- Mg3PdIn, (001) slab, approximately 9 Å thick, indexed in the unit cell of the ordered structure: TM electron work function 4.00 eV
- Co3Ni (I4/mmm), (100) surface, 5.2 Å film: r2SCAN meta-GGA electron work function 4.60 eV
- 9R Li (R-3m), (0001) surface, 5.0 Å film: BLYP electron work function 3.00 eV [expt.: Li (Im-3m): work function = 2.93 eV (polycrystal, field emission)]
- CaPdBi, (100) slab, ~11 Å thick, indexed on the ordered crystal's axes, outermost Bi replaced by Zn: DFT-LDA electron work function 3.12 eV
- orthorhombic MoCoGe4 (Pmc21, orthorhombic), (010) slab, 16.1 Å thick layer: HISS (remark: doubtful: the cells may differ in a second way, such as a distortion that only some of them made, so their differences needn't come from the stated change) electron work function 4.40 eV
- AgAuPdSn (P3m1), (11-20) surface, 9.2 Å film: r2SCAN+D3(BJ)+SOC electron work function 4.48 eV
- La6CSb2, (111) film, about 12 Å thick (on the ordered crystal's own axes), with Gd for the outermost La: HSE06 hybrid DFT electron work function 3.35 eV
- cubic TiMnFeAl (F-43m, cubic), (110) slab, 6.2 Å thick layer: r2SCAN meta-GGA (remark: doubtful) electron work function 4.65 eV